DFT results

Q: What does r2SCAN+rVV10 give for C4 Ge1 Si5 (space group #160) (remark: doubtful: it includes the strain energy of another functional's geometry)?
A: The E_f is -0.04 eV/atom.

Task: estimate the rVV10 result for PbHgS2 (space group P-6m2).
Answer: E_f -0.17 eV/atom

Task: estimate the rSCAN result for lead zirconate titanate 50/50 (Pb2ZrTiO6) (space group #107) (remark: doubtful: it includes the strain energy of another functional's geometry).
Answer: E_f -2.62 eV/atom

Task: estimate the r2SCAN meta-GGA result for Y2ScAlO6 (space group P-6m2).
Answer: E_f -3.69 eV/atom

Task: estimate the DFT (PBE) result for Hf1 Mo1 O8 Ti2 (space group #89).
Answer: E_f -2.74 eV/atom

Q: What does PET-OMat-S+D3(BJ) (machine-learned potential) give for As1 Ga3 In2 P4 (space group #44)?
A: The E_f is -0.28 eV/atom.

Task: estimate the optB88-vdW result for hafnium pentatelluride (HfTe5) (space group #63) (remark: doubtful: it includes the strain energy of another functional's geometry).
Answer: E_f -0.41 eV/atom

Q: What does DFT (PBEsol) give for C1 Ge1 Sn2 (space group #25)?
A: The E_f is 0.60 eV/atom.